DFT results

[r2SCAN] SnPbSb2O4Cl2 [No. 38] (remark: doubtful: it includes the strain energy of another functional's geometry): excess enthalpy over a mechanical mixture of Cmcm PbSbO2Cl and Cmcm SnSbO2Cl = -2.607 meV atom⁻¹